Formula & System & Functional & Remark & Result \\
\hline
bare cubic TaN(100), distorted & surface Ta atom (bonded to 3 N, and to N of the adsorbate; level with the adsorbate-free surface's top heavy atom) beside reacted NF3 (split into N (on Ta) and 3 × F (on Ta)), coverage 0.65 per nm² & PBEsol ΔSCF on r2SCAN+rVV10 geometries & its lab check passed, but had no case like this; the thin slab distorts; the surface is metastable, as it has a lower form; the slab is probably too thin, so it may be 0.4 eV off; its calibration, in a metal, may not carry over; other products may be lower & Ta 4f7/2 binding energy (referenced to the Fermi level, calibrated to one measured line) 23.41 eV \\
α-cristobalite SiO2(101) with 4.9 single silanols per nm² & Ta atom (in Cl3H3HfO4Ta; bonded to 4 O, and to O of the surface) of the adsorbed product of the step Ta-O-H* + HfCl4 → Ta-O-HfCl3* + HCl (earlier: TaCl5 binds at O-H and loses Cl as HCl, then H2O replaces the grafted group's Cl with OH, releasing HCl (four times)), coverage 0.61 per nm² & HSE06 ΔSCF on r2SCAN+rVV10 geometries & its lab check passed, but had no case like this; its calibration, in a metal, may not carry over; the product may have lower forms; less sure for a transition metal in a compound & Ta 4f7/2 core ionization energy (relative to the vacuum level of the surface with no adsorbate, calibrated using one experimental peak) 32.72 eV \\
clean Ta(110) & surface Ta atom (bonded to 10 Ta, and to O of the adsorbate; 0.1 Å above the adsorbate-free surface's top heavy atom; one of 2 alike) beside intact adsorbed MeOH, 0.81 nm⁻² coverage & r2SCAN ΔSCF on r2SCAN+rVV10 geometries & at best metastable, as a reacted form is lower & Ta 4f7/2 binding energy (referenced to the Fermi level, calibrated to one measured line) 22.08 eV; Ta 4f7/2 BE shift from the substrate signal 0.52 eV; initial-state contribution to the Ta 4f7/2 core-level shift relative to the substrate peak 0.65 eV; final-state relaxation term in BE(Ta 4f7/2) − BE(substrate Ta 4f7/2) -0.13 eV \\